First-principles data

Crystal	System	Functional	Remark	Energy change on moving the solute from a substitutional site in bulk NiSi to the most stable segregation site [eV]
C substituting for Si at the coincidence interface of Pnma NiSi(010) with Ta-terminated WC-type TaN(0001)	one solute per 1.42 nm² of interface, lattice-matched at 5:19 surface cells with a 7.4° twist, mismatch strain of 3.5% and -3% taken up by TaN	GGA-PBEsol	not checked against measurements; an idealized interface, with no sites tried inside the TaN; the solute relaxes over 1 Å off that site	-2.27